First-principles data

Formula & Case & Method & Remark & Transition level above valence band of amorphous InGaZnO4 (+2/+1) [eV] \\
\hline
model 2 of the a-SiO2/a-InGaZnO4 interface with a nearby oxygen vacancy & in the amorphous InGaZnO4, 2.3 Å away from interface 1 & r2SCAN meta-GGA & one site in one model; one charge is only metastable; the defect moves or rebonds away from this site; an unsure charge correction; a lower structure may be missing; the same calculation in HSE06 missed its lab check & 3.45 \\